Calculated properties

Sc2Sb, thin (101)-oriented layer, thickness ~7 Å, Y replacing the outermost Sc atoms
functional: v2-sregTM
work function Φ: 3.2 eV

TaSnS2Se2 (P-3m1, trigonal), neutral vacant Ta site, 24-atom supercell, referenced to the pure elements
functional: r2SCAN+D3(BJ)
E_form: 3.4 eV

GeSbTe3 (C2/m)
functional: GGA-PBEsol
formation energy from the elements: -0.1 eV atom⁻¹

EuHg3 (P6_3/mmc, hexagonal)
functional: GGA-PBEsol
remark: not the ground state
average volume per atom: 24 Å^3/atom

Ti2Pt3Zn2 (R-3m), (0001) surface, 13.2 Å film
functional: optPBE-vdW
work function Φ: 4.6 eV

Ta2Mo2Se7Te (Pm, monoclinic), neutral Se-on-Mo antisite defect (next to 5 Se and 1 Te), supercell of 24 atoms
functional: r2SCAN+rVV10
average nearest-neighbor outward relaxation at the defect site: 0.169 angstrom
largest displacement of a host atom: 0.405 angstrom

HgGa2Se3Te (P1), In substituting for Hg, 1 in 5
functional: WC
calculated maximum gap around the Fermi energy: 0.776 eV
calculated energy gap between occupied and unoccupied states: 0.000 eV

monoclinic As2Te3, substitutional Mo on the As site (6-fold site), 8.33% Mo substitution
functional: DFT-LDA
total spin magnetic moment of the cell: 2.957 Bohr magnetons
highest spin moment of any atom: 2.460 Bohr magnetons

UBi2O6 (11-20) surface (P-3m1, trigonal), thickness t = 3.9 Å
functional: GGA-PBEsol
surface energy σ: 0.3 J/m2

tetragonal YSi2, substitutional Ag on the Si site, 5% Ag substitution
functional: r²SCAN
density of states within about 0.4 eV of the Fermi energy: 0.391 states/eV per atom

Ga3N2P (100) surface (Imm2, orthorhombic), thickness t = 8.5 Å
functional: BEEF-vdW
ionisation energy: 5.7 eV

ScCoFeGe2 (I-4m2, tetragonal)
functional: SevenNet-l3i5 (machine-learned potential)
compression modulus: 127 GPa